amorphous Sb<sub>40</sub>S<sub>36</sub>Te<sub>24</sub>; r²SCAN+rVV10 (remark: a learned potential made the glass); mean Born charge of S -2.47 e; mean Born charge of Sb 3.36 e; mean Born charge of Te -2.02 e
amorphous SiO<sub>2</sub>-K<sub>2</sub>O-P<sub>2</sub>O<sub>5</sub> (molar ratio 66.7:19.3:14); r²SCAN+rVV10 (remark: a learned potential made the glass); mean Born charge of K 1.19 e; mean Born charge of O -1.55 e; mean Born charge of P 3.23 e; mean Born charge of Si 3.13 e